Calculated properties

At the r²SCAN level, ordered MgIn1.75Al0.25 (P-3m1, trigonal) shows an interband ε2 (0.5 eV) of 128, an interband ε2 (0.75 eV) of 91, an interband ε2 (1 eV) of 63, an interband ε2 (1.25 eV) of 61, an interband ε2 (1.5 eV) of 48 and an interband ε2 (2 eV) of 24.